Computed values

At the HSE06 hybrid DFT level, Au2Ga2ScY (P-3m1) (remark: doubtful: it includes the strain energy of another functional's geometry) shows a formation energy from the elements of -0.9 eV/atom.

According to r2SCAN meta-GGA, the (001) face of Mo2TaTi (Cmcm) (9.0 Å film) has a mean density of states in a window of roughly ±0.2 eV centred on EF of 0.959 states/eV per atom.

At the MACE-MPA-0 (machine-learned potential) level, a Ni substitutional on Cu (next to 4 Cr and 8 Pt) in CrCu3Pt4 (C2/m) (1 in 12) shows a substitutional energy of 0.0 eV.

According to DFT (PBEsol), the (001) face of Ag2RaSe4Sn (I222) (8.5 Å film) has a calculated band gap of 1.0 eV.

According to TM, Ag2AuIn (I4/mmm) (remark: doubtful: it includes the strain energy of another functional's geometry) has a formation energy from the elements of -0.1 eV/atom.

At the DFT (PBEsol) level, Co2Ni3 (R-3m) shows a bulk modulus of 234 GPa.

At the DFT (PBEsol) level, a neutral Ag-site vacancy in AgAl6Cu (Fm-3m) (32-atom cell) (remark: doubtful) shows a mean density of states in a window of roughly ±0.4 eV centred on EF of 0.383 states/eV per atom.

According to DFT (PBEsol), the (10-10) face of AlCo3Nb2 (P63/mmc) (8.4 Å film) has a mean density of states in a window of roughly ±0.2 eV centred on EF of 1.278 states/eV per atom.

At the DFT (PBEsol) level, the (110) face of In2TaTi (P4/mmm) (4.1 Å film) shows an electron work function of 4.2 eV.

According to HISS, a neutral Te antisite on the Sn site in Cu2MgSnTe4 (P-42m) (32-atom cell) has a mean density of states in a window of roughly ±0.4 eV centred on EF of 0.048 states/eV per atom.

At the vdW-DF-cx level, a two-dimensional (2D) nanosheet of Ga2InSe2Te (Cm) (1 layer) (remark: doubtful: it includes the strain energy of another functional's geometry) shows a formation energy from the elements of -0.4 eV/atom.

According to PBEsol+D3(BJ)-ATM, an Ag substitutional on In in Al2InIr3 (P4/mmm) (1 in 4) has a mean density of states in a window of roughly ±0.4 eV centred on EF of 0.267 states/eV per atom.